Simulation summary

DFT (r2SCAN) predicts that the (001) surface plane of gold (film thickness 6.2 Å) has a D(E) averaged from about 0.2 eV below to about 0.2 eV above EF of 0.283 states/eV per atom.